hydroxylated m-HfO$_{2}$($\bar{1}$11) with terminal and bridging OH coverages of 2.3 and 2.3 nm⁻², surface Hf atom (bonded to 6 O, and to Cl of the adsorbate; 1.6 Å below the adsorbate-free surface's top heavy atom) beside intact adsorbed MoO2Cl2, surface concentration Γ = 0.76 nm⁻²; r2SCAN ΔSCF on r2SCAN+rVV10 geometries (remark: its lab check passed, but had no case like this; its calibration, in a metal, may not carry over; less sure for a transition metal in a compound); core-level Hf 4f7/2 binding energy (from the vacuum level of the adsorbate-free surface, calibrated to one measured line) 21.51 eV